First-principles data

LDA predicts that P_Se in hexagonal WSeTe (P6₃mc) (sublattice concentration 1/8) has a calculated HOMO-LUMO gap of 0.000 eV. PBEsol gives trigonal AlZr₂Hf₂ScN₂ (P3m1) a cell volume per atom of 16.7 Å3/atom.